## MgO, interstitial Ni (Niᵢ), charge state q = 0
DFT-PBEsol results
remark: rough, as an atom is too loosely held to be harmonic
on-site force constant of Ni along the softest direction: 5.5 eV/Å²
intermediate principal value of the onsite force-constant tensor Φ_ii of the nickel atom: 26.4 eV/Å²
maximum principal value of the onsite force-constant tensor Φ_ii of the nickel atom: 29.4 eV/Å²

## CH₃C(C)NC(CH₃)NC(CH₂)CH₂* dissociation into CH₃C(N)NC(CH₂)CH₂* and CH₃CC* on Cu(111)
RPBE//rev-vdW-DF2 results
energy barrier for the surface reaction from the adsorbed initial state: 1.06 eV